First-principles data

| Compound | Space group | System | Theory | Remark | Defect–dislocation binding energy for q = 0, positive for attraction [eV] |
|---|---|---|---|---|---|
| Si | Fd3̄m | Pb_Si at the extrinsic Frank partial, Burgers vector 1/3⟨111⟩, line along ⟨110⟩, fault plane (111), core structure: 5/7 ring, with every atom fourfold, one defect per 15.4 Å of line | r2SCAN meta-GGA | this method missed its lab check | 0.87 |